Calculated properties

Q: What does r²SCAN give for Ba₃PtS₂ (space group I4/mmm)?
A: The density is 5.64 g/cm³, the energy above competing phases is 50 meV/atom and the cohesive energy is 4.82 eV/atom.

Task: estimate the r²SCAN result for BeMoO₄ (space group P-43m).
Answer: density 4.52 g/cm³ and cohesive energy 5.70 eV/atom